Calculated properties

- (110) tetragonal AgCuZnGeSe4 surface [I-4, tetragonal]: r²SCAN+rVV10 surface formation energy 0.69 J m⁻²
- wolframite-type ScNbO4 [P2/c]: r²SCAN's harmonic phonons zero-point renormalization of the band gap at fixed lattice parameters (r2SCAN phonons) -584 meV, phonon-induced bandgap shift ΔEg at T = 300 K (r2SCAN phonons, no thermal expansion) -673 meV